compound; space group; case; functional; result
ordered Mg0.5Zn0.5Te; P-4m2; biaxially strained by +1% in the (100) plane; PBEsol; "strain energy per atom 1.191 meV/atom; average in-plane stress (tensile positive) 0.762 GPa"
Zn2SiO4 (zinc orthosilicate); I-42m; ε_[001] = +1%, uniaxial; rigid-ion Morse (force field); "strain energy per atom 0.119 meV/atom; uniaxial stress σ (positive in tension) 0.313 GPa"
ordered Ga0.75Al0.25P0.25As0.75; R3m; biaxially strained by +1.2% in the (11-20) plane; PET-OMAD-S (machine-learned potential); "strain energy per atom 2.778 meV/atom; average in-plane stress (tensile positive) 1.660 GPa"
KMg4SbBi2; P4/mmm; ε_[001] = +1.6%, uniaxial; r2SCAN; "strain energy per atom 0.850 meV/atom; uniaxial stress σ (positive in tension) 0.532 GPa"
CuNbO3; C2/m; biaxially strained by -2% in the (001) plane; r2SCAN+rVV10+SOC; "strain energy per atom 4.188 meV/atom; average in-plane stress (tensile positive) -2.658 GPa"
Ba2InPO6; Fm-3m; (001) biaxial strain, ε∥ = +2.25%, ε⊥ = 0; r2SCAN; "strain energy per atom 13.76 meV/atom; average in-plane stress (tensile positive) 7.385 GPa"
layered lithium niobite; -; +3% axial strain along [11-20] at fixed cross-section; PET-MAD-S 1.6+D3(BJ) (machine-learned potential); "strain energy per atom 9.422 meV/atom; uniaxial stress σ (positive in tension) 10.41 GPa"
GaBP2; P-4m2; ε_[100] = +0.8%, uniaxial; LDA; "strain energy per atom 0.622 meV/atom; uniaxial stress σ (positive in tension) 1.662 GPa"
ordered Ge0.7Si0.3; R3m; biaxially strained by +2.4% in the (11-20) plane; GFN1-xTB (tight binding); "strain energy per atom 11.46 meV/atom; average in-plane stress (tensile positive) 3.111 GPa"
rutile SnO2; P42/mnm; -4.5% uniaxial strain along [110]; PET-OMAD-S (machine-learned potential); "strain energy per atom 26.95 meV/atom; uniaxial stress σ (positive in tension) -16.27 GPa"
Ca3WO6 (tricalcium tungstate); P21/c; biaxially strained by +1.2% in the (100) plane; r2SCAN; "strain energy per atom 2.829 meV/atom; average in-plane stress (tensile positive) 2.888 GPa"
Sn2GePb5; Pm; biaxially strained by +3% in the (001) plane; PET-OMat-S (machine-learned potential); "strain energy per atom 11.62 meV/atom; average in-plane stress (tensile positive) 1.516 GPa"